Computed values

Task: estimate the GGA-PBEsol result for B₄AlSb₃As₂ (space group Imm2) ([001] axis strained uniaxially by +1.5%).
Answer: wavenumber of the lowest-lying optical phonon at the Brillouin zone centre (negative if imaginary) 59.71 cm-1

Task: estimate the GGA-PBEsol result for Nb₂Ni₄Al₃Ge₃ (space group I4/mmm) (at 5 gigapascals).
Answer: wavenumber of the lowest-lying optical phonon at the Brillouin zone centre (negative if imaginary) 94.58 cm-1

Task: estimate the MACE-MPA-0 (machine-learned potential) result for Ga2AlN2As (space group P3m1).
Answer: wavenumber of the lowest-lying optical phonon at the Brillouin zone centre (negative if imaginary) 69.94 cm-1

Q: What does GGA-PBEsol give for ZrNb₂C₂ (space group R3̄m)?
A: The wavenumber of the lowest-lying optical phonon at the Brillouin zone centre (negative if imaginary) is 122.8 cm-1, the 300 K lattice-scattering resistivity in the basal plane is 20.02 μΩ cm, the phonon contribution to the c-axis resistivity at room temperature is 26.38 μΩ cm, the electron-phonon mass enhancement parameter λ is 0.233 and the electron mean free path (EMFP) at room temperature is 12.30 nm.

Task: estimate the HISS result for ZnGaAlSeS2Te (space group P1).
Answer: wavenumber of the lowest-lying optical phonon at the Brillouin zone centre (negative if imaginary) 79.02 cm-1

Task: estimate the r2SCAN+D3(BJ)-ATM result for Ca₂NI (space group P6₃/mmc) ((101̄0)-plane biaxial strain: +2%).
Answer: wavenumber of the lowest-lying optical phonon at the Brillouin zone centre (negative if imaginary) 49.37 cm-1, ε∞ (isotropic average) 5.128 and n∞ (orientational average) 2.264

Q: What does GGA-PBEsol give for Ni₂AlSi₂ (space group P3̄m1)?
A: The wavenumber of the lowest-lying optical phonon at the Brillouin zone centre (negative if imaginary) is 100.1 cm-1.

Q: What does HSE06 give for ScNbO₄ (space group F4̄3m)?
A: The wavenumber of the lowest-lying optical phonon at the Brillouin zone centre (negative if imaginary) is 50.54 cm-1.

Task: estimate the PET-MAD-S 1.6 (machine-learned potential) result for InGa₂Al₂Sb₅ (space group I4̄m2).
Answer: wavenumber of the lowest-lying optical phonon at the Brillouin zone centre (negative if imaginary) 41.15 cm-1

Task: estimate the PBEsol+D3(BJ) result for AlGaSe₅ (space group I4̄).
Answer: wavenumber of the lowest-lying optical phonon at the Brillouin zone centre (negative if imaginary) 85.52 cm-1, ε∞ (isotropic average) 12.13, n∞ (orientational average) 3.482 and extraordinary minus ordinary refractive index -0.824

Task: estimate the GGA-PBEsol result for Cd₃Hg₃Se₂Te₄ (space group Cm) (under uniaxial strain of +2.4% in the [010] direction, other dimensions fixed).
Answer: wavenumber of the lowest-lying optical phonon at the Brillouin zone centre (negative if imaginary) 21.22 cm-1

Task: estimate the PET-MAD-S 1.6 (machine-learned potential) result for RuPSe (space group P21/c) (at 3 GPa).
Answer: wavenumber of the lowest-lying optical phonon at the Brillouin zone centre (negative if imaginary) 131.1 cm-1